First-principles data

Formula, Case, Method, Remark, Binding energy relative to the free atom (positive = bound) [eV]
single Ni adatom on Si(100)-(2×1):H (1 H per Si dimer atom), including any reaction with the surface, rev-vdW-DF2, "the same calculation in r2SCAN+rVV10 missed its lab check; an atom lies within the surface; it reacts with the surface, and a lower structure may well be missing; the program warned about an electronic state", 4.23